r2SCAN+rVV10 predicts that Ni2Ag4Ti2B (space group #139) (on the lattice of Ti2Rh4Ni2B) has a net spin moment of 0.42 Bohr magnetons per atom. vdW-DF2 gives Mo3V (space group #225) a mean atomic volume of 16.1 Å³/atom. r²SCAN predicts that AuPd (space group #51) has a mean atomic volume of 16.3 Å³/atom. HSEsol gives CoCd4 (space group #87) (+2.25% biaxial strain in the (001) plane, other dimensions held) a calculated energy band gap of 0.00 eV.